amorphous In-Ga-Zn oxide (In:Ga:Zn = 1:1:2), O atom (bonded to 2 In and 1 Ga; 3.43 Å from the defect) at an O vacancy holding one H (charge -1; as H on metal; the missing O was bonded to 1 In and 2 Zn; nearest metals Zn at 1.6 Å, Zn at 1.9 Å, In at 2.0 Å, Zn at 3.0 Å and Zn at 3.1 Å) by DFT (r2SCAN) (remark: such values missed their lab check; a learned potential made the glass; it may ionize in a larger cell; metals trap two of the electrons, and in HSE06 such forms are almost never as stable as charge +1) => nuclear quadrupole coupling constant C_Q of ¹⁷O 4.46 MHz, η$_{Q}$ 0.42
hydrolytic Si–N scission by liquid H2O in a Si(NHSiH$_{3}$)$_{3}$-NH$_{2}$ cluster representing silicon nitride, associative reaction in pure water with 3 more waters included explicitly by PBE0-D3(BJ)/SMD//B3LYP-D4 (remark: this method missed its lab check; ωB97M-V's Si-N barriers are far below those from measured etch rates) => overall free-energy barrier ΔG‡ (25 °C, largest climb from the reactants or any earlier minimum) 80.9 kJ mol⁻¹, log10 of the Eyring rate constant per bond (s⁻¹) in pure water at 25 °C -1.4